First-principles data

compound & symmetry & method & unscreened free-carrier plasma energy ħω_p [eV] & lowest of the three principal unscreened plasma energies [eV] & lowest plasmon energy [eV] & localized surface plasmon resonance quality factor −ε$_{1}$/ε$_{2}$ at 633 nm & absorptance averaged over the solar spectrum in the opaque limit [%] & visible light transmittance of a 10 nm film [%] \\
\hline
Ba$_{5}$Pd$_{2}$Ag & I4/mcm & DFT (r2SCAN) & 1.76 & 1.51 & 7.27 & 0.55 & 45 & 45 \\
ordered LiMg$_{0.5}$Hg$_{1.5}$ & P4/mmm & DFT (r2SCAN) & 8.02 & 7.62 & 7.46 & 1.4 & 15 & 23 \\